Simulation summary

Q: What does PBEsol give for monoclinic Ca₄CoNiO₆ in No. 12?
A: The mean distance from Ni to its 4 nearest neighbours is 1.876 Å and the mean distance from Co to its 4 nearest neighbours is 1.861 Å.

Task: estimate the TM result for Mg_Zr⁰ (12-fold site) in trigonal Bi₂MgZr₆ in No. 157 (27-site supercell).
Answer: density of states within about 0.4 eV of the Fermi level 0.814 states/eV per atom